HSE06 predicts that Y2Co2Zn (space group Immm) (remark: doubtful: it includes the strain energy of another functional's geometry) has an E_form of 0.0 eV/atom.
PBEsol gives PdNi2P (space group Cmcm) an E_form of -0.6 eV/atom.
HSE06 gives Ag4Si2SeSTe4 (space group Cm, monoclinic) an E_form of -0.2 eV/atom.
PBEsol predicts that Sc4TaS2 (space group Cmcm) has an E_form of -0.9 eV/atom.
OFR2 gives Y2Pt4InAl (space group P-3m1) (remark: doubtful: it includes the strain energy of another functional's geometry) an E_form of -1.1 eV/atom.
HSE06 predicts that Zr3MoC2N2 (space group Cm, monoclinic) (remark: doubtful: it includes the strain energy of another functional's geometry) has an E_form of -1.1 eV/atom.
PET-OMat-S (machine-learned potential) predicts that Au3InSb2 (space group Cmcm) has an E_form of -0.1 eV/atom.
SevenNet-l3i5 (machine-learned potential) predicts that Ta12RhAuSb2 (space group Pmm2) has an E_form of -0.1 eV/atom.